First-principles data

[PBEsol] LuCrO3 [Pnma], at 6 GPa (remark: not the ground state): total magnetic moment per atom = 0.6 μB per atom
[PBE] AlCl3 [R-3c] (remark: without LO-TO splitting): maximum zone-center phonon frequency (no LO-TO splitting) = 350 cm-1
[PET-OMAD-S (machine-learned potential)] TaWCSi [R3m] (remark: doubtful: it relaxed to a cell whose proportions differ from the given one's by over 8%): elastic stiffness coefficient c11 = 215.2 GPa, elastic stiffness coefficient c12 = 175.1 GPa, elastic stiffness coefficient c13 = 222.5 GPa, elastic stiffness coefficient c33 = 374.1 GPa, elastic stiffness coefficient c44 = -41.82 GPa
[PBEsol] GeSi3C [Cm], +2% biaxial strain in the (001) plane: longest center-to-vertex distance in the Si coordination polyhedron = 2.389 Å, strain component in the direction normal to (001) = -1.449 %
[PBE] Ni3Pd [Fm-3m]: unit-cell edge length a = 5.803 Å, ρ = 9.601 g/cc, mean NN distance = 2.513 Å, minimum first-shell coordination distance d_min of Ni = 2.513 Å, longest center-to-vertex distance in the Ni coordination polyhedron = 2.513 Å
[PET-OMat-S (machine-learned potential)] intermetallic TiMoCo [Ima2, no. 46], ε_biax = +2.4% in the (100) plane, all other strains zero: strain-induced change in total energy = 21.12 meV per atom, average in-plane normal stress (+ tensile, − compressive) = 9.401 GPa
[HSE06@PBE] ZrPtS4 (zirconium platinum sulfide) [P2/m, no. 10], under biaxial strain of -2% in the (100) plane: calculated lowest direct band-gap energy E_dir = 1.659 eV
[PBEsol] InVO4-III: formation energy = -2.1 eV atom⁻¹